| Formula | Case | Method | Remark | Orders of magnitude by which uptake on Co(0001) is faster than on SiOCH at 150 °C |
|---|---|---|---|---|
| bare Co(0001) versus methylated amorphous SiO2 (a model of SiOCH), with 2.8 Si-CH3 and 1.4 OH per nm² | initial uptake of tricarbonyl(2,3-dimethylbutadiene)ruthenium with no inhibitor, precursor at 10 Pa | transition-state theory on r²SCAN+rVV10 (no better than guessing on published processes) | this method missed its lab check on sticking probabilities; first steps on ideal surfaces, not a film's selectivity; one patch of a glass that a learned potential made; the slab may have a lower form; this approach missed its lab check on selectivity; uptake on Co(0001) may be too high; uptake on SiOCH may be too low | 13.3 |